gaseous Y(NH2)(NMe2)2, name: amidobis(dimethylamido)yttrium by B2GP-PLYP-D3(BJ)//ωB97X-D3(BJ) (remark: not checked against measurements) -> vertical ionization energy 7.53 eV, AIE 6.98 eV, adiabatic EA 0.34 eV, anion vertical electron detachment energy (VEDE) 0.60 eV
gaseous MoO2Cl(NMe2), name: chloro(dimethylamido)dioxomolybdenum by CCSD(T)//ωB97X-D3(BJ) (remark: not checked against measurements) -> vertical ionization energy 9.68 eV, AIE 9.18 eV, vertical electron affinity 0.48 eV, adiabatic EA 1.56 eV, anion vertical electron detachment energy (VEDE) 2.44 eV
gaseous PH2(NiPr2), name: (diisopropylamino)phosphine by B2GP-PLYP-D3(BJ)//ωB97X-D3(BJ) (remark: not checked against measurements) -> vertical ionization energy 8.10 eV
gaseous Zr(GeH3)Cl3, name: trichloro(germyl)zirconium by CCSD(T)//ωB97X-D3(BJ) (remark: not checked against measurements) -> vertical ionization energy 9.59 eV, adiabatic ionisation energy to the rearranged cation 8.91 eV, vertical electron affinity 1.34 eV, adiabatic EA 1.80 eV, anion vertical electron detachment energy (VEDE) 2.20 eV
gaseous Sn(hmds)(OH), name: (bis(trimethylsilyl)amido)(hydroxo)tin by r2SCAN-D4//ωB97X-D3(BJ) (remark: not checked against measurements) -> vertical ionization energy 7.99 eV, AIE 7.53 eV, vertical electron affinity 0.53 eV, adiabatic EA 0.97 eV, anion vertical electron detachment energy (VEDE) 1.37 eV
gaseous Ru(PF3)5, name: pentakis(trifluorophosphine)ruthenium by r2SCAN-D4//ωB97X-D3(BJ) (remark: not checked against measurements) -> vertical ionization energy 8.86 eV, AIE 7.65 eV, adiabatic EA 1.46 eV, anion vertical electron detachment energy (VEDE) 3.02 eV
gaseous Ge(dmae)2, name: bis(2-dimethylaminoethoxo)germanium by PBE0-D3(BJ)//ωB97X-D3(BJ) (remark: not checked against measurements) -> vertical ionization energy 6.97 eV, AIE 6.32 eV
gaseous Ti(NMe2)(OH)3, name: (dimethylamido)trihydroxotitanium by CCSD(T)//ωB97X-D3(BJ) (remark: not checked against measurements) -> vertical ionization energy 8.51 eV, AIE 7.61 eV, adiabatic EA 0.32 eV, anion vertical electron detachment energy (VEDE) 1.01 eV
gaseous Cr(CO)5(SMe2), name: pentacarbonyl(dimethyl sulfide)chromium by PBE0-D3(BJ)//ωB97X-D3(BJ) (remark: not checked against measurements; the double hybrid and the other functionals disagree) -> vertical ionization energy 7.51 eV, AIE 7.26 eV
gaseous SnCl3(hfac), name: trichloro(hexafluoroacetylacetonato)tin by B2GP-PLYP-D3(BJ)//ωB97X-D3(BJ) (remark: not checked against measurements) -> vertical ionization energy 10.79 eV, AIE 10.04 eV, vertical electron affinity 2.06 eV, adiabatic EA 2.79 eV, anion vertical electron detachment energy (VEDE) 3.37 eV
gaseous SbCl2(OSiMe3), name: dichloro(trimethylsiloxo)antimony by ωB97M-V//ωB97X-D3(BJ) (remark: not checked against measurements) -> vertical ionization energy 10.20 eV, AIE 9.20 eV, adiabatic EA 1.60 eV, anion vertical electron detachment energy (VEDE) 3.31 eV
gaseous CoCp(CO)(NCMe), name: (acetonitrile)(carbonyl)(cyclopentadienyl)cobalt by B2GP-PLYP-D3(BJ)//ωB97X-D3(BJ) (remark: not checked against measurements; the double hybrid and the other functionals disagree; a ground state's spin is unsure; spin-contaminated) -> vertical ionization energy 6.70 eV, AIE 6.68 eV
gaseous CrO2Et2, name: diethyldioxochromium by r2SCAN-D4//ωB97X-D3(BJ) (remark: not checked against measurements; the double hybrid and the other functionals disagree) -> vertical ionization energy 9.68 eV
gaseous SbH2(NHtBu), name: (tert-butylamido)dihydridoantimony by CCSD(T)//ωB97X-D3(BJ) (remark: not checked against measurements) -> vertical ionization energy 8.59 eV
gaseous Pt(MeCp)Me, name: methyl(methylcyclopentadienyl)platinum by CCSD(T)//ωB97X-D3(BJ) (remark: not checked against measurements; a ground state's spin is unsure) -> vertical ionization energy 7.58 eV, AIE 6.98 eV, vertical electron affinity 0.88 eV, adiabatic electron affinity (rearranged anion) 1.45 eV
gaseous AsMe2(NEtMe), name: (ethylmethylamino)dimethylarsine by CCSD(T)//ωB97X-D3(BJ) (remark: not checked against measurements) -> vertical ionization energy 7.99 eV, AIE 7.31 eV